1. CaCdNH (P63mc): GW (G₀W₀@HSE06) computed band gap 2.3 eV